DFT results

BEEF-vdW, on RPBE's structures predicts that the (001) surface of CsRuIr2As3 [C2] (remark: relaxed again to a volume 8% larger than its try's) has a BEEF-vdW-computed energy of adsorption for CO of -0.30 eV. r²SCAN predicts that the (01-11) surface of Hf2N [P-3m1] has a surface energy per unit area of 1.81 J/m2.